First-principles data

| compound | case | functional | remark | result |
|---|---|---|---|---|
| wurtzite AlN co-doped with Ga (16.7% of cation sites) and Y (16.7% of cation sites) | stress-free, one Al₃₂Ga₈Y₈N₄₈ SQS, most favourable unconstrained ferroelectric reversal path identified in a cell of 48 f.u. | r²SCAN | not checked against measurements | transition-state energy for polarization switching, relative to the initial polar state 66.2 meV per formula unit |
| monoclinic hafnia | Zr_Hf-Oᵢ complex, charge +1, spin 1/2, about C1 symmetry, nucleus: Hf with 7 O at 2.05 to 2.26 Å, 3.22 Å from the atom with the most spin | DD-PBE0 on HSE06 geometries | this charge is never the stable one | spin-up minus spin-down electron count in the atom's Voronoi cell -0.002 electrons |
| I/W(110) with 10.6 I atoms nm⁻² adsorbed on the originally clean surface | lateral cell area of 0.85 nm² | RPBE//r²SCAN+rVV10 | a rebuilt layer, which a real surface needn't reach; r2SCAN+rVV10 missed its lab check on level shifts | electronic work function 5.10 eV; work function change relative to the unmodified surface 0.46 eV |
| conversion of adsorbed CH₃CH(CH₃)OH to adsorbed CH₃CH(CH₂)OH plus adsorbed hydrogen on Ru(0001) covered beforehand by 2.9 TMM per nm² | 1.02 nm² cell, tmm: trimethylenemethane | rev-vdW-DF2 | this method missed its lab check on clean surfaces' barriers | intrinsic activation energy of the surface step, from the adsorbed reactant 1.26 eV; transition-state energy relative to the gas-phase reactant 0.92 eV |
| Ir(111)-(2×2)-O (fcc hollow, 1/4 ML) | band of the bend of CH bonded to two C and Ru (the 2nd highest in wavenumber of 6 such; one mode per cell) at the reacting site after the step RuCp2 → Ru(C5H5)* + C5H5*, lateral cell size 1.0 nm² | r²SCAN+rVV10 | not checked against measurements; the product may have lower forms | IR intensity per cell from the dynamic dipole normal to the surface 0.0 km/mol |
| hydroxylated α-Al₂O₃(0001) (15.3 bridging OH/nm²) | band of the Al-O stretch of OH bonded to two Al (one mode per cell) at the reacting site after the step O-H* + SiCl4 → O-SiCl3* + HCl, lateral cell size 1.4 nm² | PBEsol | the product may have lower forms | average interatomic distance in the bonds that stretch 1.814 Å |
| Ge(111):H with one H on every atop site | band of the Ge-H stretch of GeH bonded to three Ge (5 modes per cell) at the reacting site before the step Ge-H* + SiMe3(NMe2) → Ge-SiMe3* + HNMe2, lateral cell size 1.2 nm² | PBEsol | - | ω_harm (intensity-weighted mean) 1991 cm-1 |
| oxidation of the Si–H bond in the silicon cluster model Si(SiH₃)₃–H by HO₂⁻ in aqueous solution | 4 additional H2O treated explicitly, etchant at 1 mol dm⁻³, oxidation in one elementary step as an alternative to the lowest route found | PBE0-D3(BJ)/SMD//B3LYP-D4 | this method missed its lab check | largest free energy barrier at 25 °C measured from the reactants or any preceding minimum 84.8 kJ mol⁻¹ |